(001)Si/SiO2 structure (model no. 3), Si atom (bonded to 1 H at 1.48 Å and 3 Si at 2.34 to 2.35 Å; bonded to the added H; 5.0 Å into the Si from the interface) at a Si vacancy with added 4 H (charge 0; 3.4 Å into the Si from the interface) in a stack; HSE06 (remark: one small model of the interface); IAO atomic charge of silicon in the electronic ground state 0.10 e